Calculated properties

When an F atom (bonded to Mo; one of 3 alike) of intact adsorbed MoF6 on fluorinated wurtzite ZnO(10-10), with 11.9 F per nm² (coverage 0.75 per nm²) is calculated with r2SCAN ΔSCF on r2SCAN+rVV10 geometries (remark: not checked against measurements; the surface is metastable, as it has a lower form; partly dissociated, with a bond stretched by over 18%; at best metastable, as a reacted form is lower; a bond of the surface opens), the initial-state part of the F 1s shift (relative to F bonded to Mo in gaseous MoF6) is -0.23 eV.